r2SCAN meta-GGA gives the neutral Mg_Ag defect (next to 6 Ag and 6 Ga) in MgAg5Ga6 (C2/m) (cell size N_atoms = 36) a density of states within about 0.4 eV of the Fermi level of 0.321 states/eV per atom.
DFT (PBEsol) gives the (100) surface of La3Cu2Zn7 (C2/m) (4.4 Å film) a computed band gap of 0.00 eV.
HISS gives Sr8Ca(001) surface (I4/mmm) (8.8 Å thick) a computed band gap of 0.00 eV.
DFT (PBEsol) predicts that the Nb_Ta defect in L12 TaIr3 (sublattice concentration 1/8) has a substitution energy of 0.24 eV.
DSH gives K2MgC2O6 (R-3m) a computed widest gap near the Fermi level of 9.392 eV and a computed gap between filled and empty levels of 9.392 eV.
DFT (PBEsol) predicts that the Tl_Al defect in Ca3AuAl3Ge2 (P31m) (sublattice concentration 1/9) has a substitution energy of 0.60 eV.
r2SCAN meta-GGA predicts that Y6FeSb2 (P-62m) has a density of states within about 0.4 eV of the Fermi level of 0.861 states/eV per atom, a spin polarisation near the Fermi level of -7.40 % and a largest spin moment on one atom of 2.809 μB.
LAK gives a freestanding sheet of HfTeSe4 (P2/m) (layer count 2) a mean electron effective mass of 0.19 electron masses.